{"formula": "the reaction MoO2(NH3)Cl* → MoO2(NH2)Cl* + H* on Mo/N-terminated β-Mo2N(001)", "xc": "harmonic transition-state theory on RPBE//rev-vdW-DF2", "log10 k_fwd (s⁻¹) at 200 °C": 5.7, "log10 k_fwd (s⁻¹) at 300 °C": 6.8, "log10 k_fwd (s⁻¹) at 400 °C": 7.6, "log10 kb (s⁻¹ per site, unit coverages) at 300 °C": -0.8}
{"formula": "reaction W((CH3)3CN)(N(CH3)2)2* → W(N(CH3)2)2* + (CH3)3CN* on W(110)", "xc": "harmonic transition-state theory on r2SCAN+rVV10//rev-vdW-DF2", "remark": "the same calculation in rev-vdW-DF2 missed its lab check on barriers", "log10 k_fwd (s⁻¹) at 200 °C": 0.3, "log10 k_fwd (s⁻¹) at 300 °C": 2.4, "log10 k_fwd (s⁻¹) at 400 °C": 3.8, "log10 kb (s⁻¹ per site, unit coverages) at 300 °C": -9.4}
{"formula": "cyclo[C(CH2)CHCHCHCH]* → cyclo[C(CH)CHCHCHCH]* + H* on δ-Ni2Si(100) with Ni termination, lattice axes ordered b < a < c", "xc": "harmonic transition-state theory on optB88-vdW//rev-vdW-DF2", "remark": "the same calculation in rev-vdW-DF2 missed its lab check on barriers", "log10 k_fwd (s⁻¹) at 200 °C": 0.8, "log10 k_fwd (s⁻¹) at 300 °C": 3.0, "log10 k_fwd (s⁻¹) at 400 °C": 4.5, "log10 kb (s⁻¹ per site, unit coverages) at 300 °C": 8.4, "log10 of the reactive sticking coefficient at 300 °C": 0.0}
{"formula": "the reaction AlH3(N(CH3)3)* → AlH2(N(CH3)3)* + H* on Al-terminated θ-CuAl2(001) precovered with 1.1 acac per nm²", "case": "1.83 nm² cell, acac: acetylacetonate", "xc": "harmonic transition-state theory on RPBE//rev-vdW-DF2", "remark": "may be too fast, as any rise to the separated fragments isn't counted", "log10 k_fwd (s⁻¹) at 200 °C": 7.5, "log10 k_fwd (s⁻¹) at 300 °C": 8.5, "log10 k_fwd (s⁻¹) at 400 °C": 9.3, "common logarithm of the reaction probability per surface collision from the gas phase at 300 °C, layer blocking not included": -3.0}
{"formula": "the reaction CH3N(CH)CH3* → CH3N(C)CH3* + H* on Al/Co-terminated CoAl(110)", "xc": "harmonic transition-state theory on optB88-vdW//rev-vdW-DF2", "remark": "the same calculation in rev-vdW-DF2 missed its lab check on barriers; the saddle is mainly another motion than the bond's breaking", "log10 k_fwd (s⁻¹) at 200 °C": 11.3, "log10 k_fwd (s⁻¹) at 300 °C": 11.6, "log10 k_fwd (s⁻¹) at 400 °C": 11.8, "log10 kb (s⁻¹ per site, unit coverages) at 300 °C": -0.3}
{"formula": "reaction Ru(chd)(CO)3* + O* → Ru(cyclo[CH2CHCHCHCHCH])(CO)3* + OH* on Ru(0001)", "case": "chd: 1,3-cyclohexadiene", "xc": "harmonic transition-state theory on r2SCAN+rVV10//rev-vdW-DF2", "remark": "the same calculation in rev-vdW-DF2 missed its lab check on barriers", "log10 k_fwd (s⁻¹ per site, unit coverages) at 200 °C": -5.2, "log10 k_fwd (s⁻¹ per site, unit coverages) at 300 °C": -2.1, "log10 k_fwd (s⁻¹ per site, unit coverages) at 400 °C": 0.2, "log10 kb (s⁻¹ per site, unit coverages) at 300 °C": -0.9}
{"formula": "the reaction RhCp(CO)2* + O* → RhCp(CO)* + CO2* on Rh(211)", "xc": "harmonic transition-state theory on optB88-vdW//rev-vdW-DF2", "remark": "the same calculation in rev-vdW-DF2 missed its lab check on barriers; a bond is so stretched that an adsorbate may be little more than its pieces; the saddle is only one stage's, and another may be higher; the barrier may be far too high, as the path may not begin at the reactant's lowest pose; DFT didn't follow the whole path", "log10 k_fwd (s⁻¹ per site, unit coverages) at 200 °C": -3.9, "log10 k_fwd (s⁻¹ per site, unit coverages) at 300 °C": -1.1, "log10 k_fwd (s⁻¹ per site, unit coverages) at 400 °C": 1.0}
{"formula": "loss of one I atom from adsorbed SiBrI to the surface, forming SiBr* and I*, on Si-terminated TaSi2(10-12)", "xc": "harmonic transition-state theory on RPBE//rev-vdW-DF2", "log10 k_fwd (s⁻¹) at 200 °C": 12.1, "log10 k_fwd (s⁻¹) at 300 °C": 12.2, "log10 k_fwd (s⁻¹) at 400 °C": 12.2}
{"formula": "ligand-loss step Al(CH3CH(CH2)CH3)I_ads → AlI_ads + CH3CH(CH2)CH3_ads on the Al/Sc-terminated Al3Sc(111) slab", "xc": "harmonic transition-state theory on RPBE//rev-vdW-DF2", "log10 k_fwd (s⁻¹) at 200 °C": -0.3, "log10 k_fwd (s⁻¹) at 300 °C": 2.0, "log10 k_fwd (s⁻¹) at 400 °C": 3.6, "log10 kb (s⁻¹ per site, unit coverages) at 300 °C": 5.7}
{"formula": "elementary step cyclo[CCHCHCHCH]* → cyclo[CCCHCHCH]* + H* on the Al/Ni-terminated NiAl(110) surface", "xc": "harmonic transition-state theory on rev-vdW-DF2", "remark": "this method missed its lab check on barriers", "log10 k_fwd (s⁻¹) at 200 °C": 6.8, "log10 k_fwd (s⁻¹) at 300 °C": 8.0, "log10 k_fwd (s⁻¹) at 400 °C": 8.8, "log10 kb (s⁻¹ per site, unit coverages) at 300 °C": 7.9}
{"formula": "Al(CH3)Br2_ad → Al(CH3)Br_ad + Br_ad on Al-terminated γ-TiAl (110)", "xc": "harmonic transition-state theory on optB88-vdW//rev-vdW-DF2", "remark": "the same calculation in rev-vdW-DF2 missed its lab check on barriers", "log10 k_fwd (s⁻¹) at 200 °C": 11.4, "log10 k_fwd (s⁻¹) at 300 °C": 11.6, "log10 k_fwd (s⁻¹) at 400 °C": 11.8, "log10 kb (s⁻¹ per site, unit coverages) at 300 °C": 12.1, "log10 of the reactive sticking coefficient at 300 °C": 0.0}
{"formula": "surface reaction NH* + O* → OH* + N* on the Si-terminated tetragonal MoSi2(112) surface", "xc": "harmonic transition-state theory on optB88-vdW//rev-vdW-DF2", "remark": "the same calculation in rev-vdW-DF2 missed its lab check on barriers", "log10 k_fwd (s⁻¹ per site, unit coverages) at 200 °C": 6.6, "log10 k_fwd (s⁻¹ per site, unit coverages) at 300 °C": 7.8, "log10 k_fwd (s⁻¹ per site, unit coverages) at 400 °C": 8.6}
{"formula": "CH2CO* dissociation to CH2C* + O* at the (111) surface of nickel", "xc": "harmonic transition-state theory on rev-vdW-DF2", "remark": "this method missed its lab check on barriers", "log10 k_fwd (s⁻¹) at 200 °C": 2.0, "log10 k_fwd (s⁻¹) at 300 °C": 3.9, "log10 k_fwd (s⁻¹) at 400 °C": 5.3, "log10 kb (s⁻¹ per site, unit coverages) at 300 °C": 0.1, "log10 of the reactive sticking coefficient at 300 °C": -1.6}
{"formula": "reaction Ir(MeCp)(chd)* → Ir(cyclo[C(CH2)CHCHCHCH])(chd)* + H* on Ir(111)", "case": "chd: 1,3-cyclohexadiene", "xc": "harmonic transition-state theory on r2SCAN+rVV10//rev-vdW-DF2", "remark": "the same calculation in rev-vdW-DF2 missed its lab check on barriers", "log10 k_fwd (s⁻¹) at 200 °C": 7.5, "log10 k_fwd (s⁻¹) at 300 °C": 8.6, "log10 k_fwd (s⁻¹) at 400 °C": 9.3, "log10 kb (s⁻¹ per site, unit coverages) at 300 °C": -18.0, "log10 of the reactive sticking coefficient at 300 °C": 0.0}
{"formula": "loss of one H atom from adsorbed SiH4 to the surface, forming SiH3* and H*, on Si-terminated Mo5Si3(110)", "xc": "harmonic transition-state theory on RPBE//rev-vdW-DF2", "remark": "it probably has a faster way to split; only an estimate, as no saddle converged", "log10 k_fwd (s⁻¹) at 200 °C": 10.7, "log10 k_fwd (s⁻¹) at 300 °C": 11.1, "log10 k_fwd (s⁻¹) at 400 °C": 11.4, "log10 kb (s⁻¹ per site, unit coverages) at 300 °C": 5.0, "log10 of the reactive sticking coefficient at 300 °C": -0.6}
{"formula": "reaction Si2H6* + Cl* → SiH3SiH2* + HCl* on Si-terminated ZrSi2(021) (axes c < a < b)", "xc": "harmonic transition-state theory on r2SCAN+rVV10//rev-vdW-DF2", "remark": "the same calculation in rev-vdW-DF2 missed its lab check on barriers; a pose with a barely broken bond is lower", "log10 k_fwd (s⁻¹ per site, unit coverages) at 200 °C": -2.9, "log10 k_fwd (s⁻¹ per site, unit coverages) at 300 °C": 0.0, "log10 k_fwd (s⁻¹ per site, unit coverages) at 400 °C": 2.0}